Simulation summary

r2SCAN predicts that M-fergusonite lutetium niobate (+0.8% uniaxial strain along [100]) has an energy relative to the unstrained cell of 0.265 meV/atom and a uniaxial stress, positive in tension of 0.869 GPa. vdW-DF3-opt1 predicts that 1T-HfSe2 (P-3m1) (+3.6% shear strain between [1-100] and [11-20]) has an energy relative to the unstrained cell of 4.813 meV/atom and a shear stress of 1.733 GPa. r2SCAN gives Pb4 S3 Se2 Sn1 (Imm2) (-1% biaxial strain in the (100) plane) an energy relative to the unstrained cell of 1.781 meV/atom and a mean in-plane stress, positive in tension of -1.064 GPa. r2SCAN+D3(BJ)-ATM predicts that cubic zinc selenide (-1.5% uniaxial strain along [001]) has an energy relative to the unstrained cell of 0.791 meV/atom and a uniaxial stress, positive in tension of -0.737 GPa. LDA predicts that Föppl-structure lithium peroxide (+1.6% biaxial strain in the (0001) plane) has an energy relative to the unstrained cell of 2.815 meV/atom and a mean in-plane stress, positive in tension of 3.575 GPa. PBEsol gives CsRbMg3SiAs4 (P2) (+1.5% shear strain between [010] and [100]) an energy relative to the unstrained cell of 0.483 meV/atom and a shear stress of 0.381 GPa. optB88-vdW gives Sc2PbSnO6 (R3) (+2% biaxial strain in the (0001) plane) an energy relative to the unstrained cell of 9.098 meV/atom and a mean in-plane stress, positive in tension of 5.630 GPa. SCAN+rVV10 gives O8 Se3 Te1 (Ama2) (-3% uniaxial strain along [010]) an energy relative to the unstrained cell of 1.793 meV/atom and a uniaxial stress, positive in tension of -1.115 GPa. LDA predicts that zinc-blende indium antimonide (-1% uniaxial strain along [110]) has an energy relative to the unstrained cell of 0.563 meV/atom and a uniaxial stress, positive in tension of -0.553 GPa. MACE-MPA-0+D3(BJ) (machine-learned potential) gives Br1 I3 Mg2 (Pm) (-1.5% uniaxial strain along [010]) an energy relative to the unstrained cell of 1.101 meV/atom and a uniaxial stress, positive in tension of -0.731 GPa. r2SCAN predicts that Al4 Cd1 P4 Te1 (R3m) (+1% uniaxial strain along [11-20]) has an energy relative to the unstrained cell of 0.775 meV/atom and a uniaxial stress, positive in tension of 1.086 GPa. PBEsol gives GePb2Si2C4Sn (P1) (-1% uniaxial strain along [001]) an energy relative to the unstrained cell of 1.014 meV/atom and a uniaxial stress, positive in tension of -2.024 GPa. r2SCAN predicts that Ge1 Si2 Sn1 (Cm) (-1% uniaxial strain along [010]) has an energy relative to the unstrained cell of 0.912 meV/atom and a uniaxial stress, positive in tension of -1.194 GPa. BLYP+D3(BJ) gives zinc silicon nitride (R3m) (-0.5% biaxial strain in the (10-10) plane) an energy relative to the unstrained cell of 0.588 meV/atom and a mean in-plane stress, positive in tension of -1.806 GPa. MACE-MPA-0 (machine-learned potential) predicts that Al2 As1 In2 P1 Sb2 (Cm) (-1.5% uniaxial strain along [100]) has an energy relative to the unstrained cell of 1.526 meV/atom and a uniaxial stress, positive in tension of -1.150 GPa. LAK predicts that zinc-blende mercury telluride (-1.2% biaxial strain in the (001) plane) has an energy relative to the unstrained cell of 0.913 meV/atom and a mean in-plane stress, positive in tension of -0.427 GPa. PET-OMAD-S (machine-learned potential) gives Sc3As2S (P-3m1) (+3.6% biaxial strain in the (0001) plane) an energy relative to the unstrained cell of 22.23 meV/atom and a mean in-plane stress, positive in tension of 5.152 GPa. r2SCAN predicts that ZrIrSb (F-43m) (-3.6% biaxial strain in the (001) plane) has an energy relative to the unstrained cell of 50.04 meV/atom and a mean in-plane stress, positive in tension of -10.84 GPa. PBEsol predicts that Ag2 Ge1 Hg1 S4 (I-42m) (-3% biaxial strain in the (001) plane) has an energy relative to the unstrained cell of 7.023 meV/atom and a mean in-plane stress, positive in tension of -1.712 GPa. PET-OMat-S (machine-learned potential) gives zirconium carbosulfide MAX phase (P63/mmc) (+1.5% biaxial strain in the (10-10) plane) an energy relative to the unstrained cell of 7.358 meV/atom and a mean in-plane stress, positive in tension of 4.870 GPa. vdW-DF3-opt1 gives Ga2Al3As5 (Cm) (-2.4% uniaxial strain along [100]) an energy relative to the unstrained cell of 5.276 meV/atom and a uniaxial stress, positive in tension of -2.983 GPa. PBEsol predicts that MgZnO2 (P3m1) (+4.5% uniaxial strain along [0001], other dimensions held) has an energy relative to the unstrained cell of 11.78 meV/atom and a uniaxial stress, positive in tension of 7.924 GPa. MS-B86bl gives scheelite-type scandium vanadate (-1.5% biaxial strain in the (001) plane) an energy relative to the unstrained cell of 5.763 meV/atom and a mean in-plane stress, positive in tension of -5.313 GPa. Tersoff (force field) gives SiGe (Fmmm) (-1.5% biaxial strain in the (001) plane, other dimensions held) (remark: doubtful: it relaxed to a cell whose proportions differ from the given one's by over 8%) an energy relative to the unstrained cell of 6.706 meV/atom and a mean in-plane stress, positive in tension of -3.280 GPa.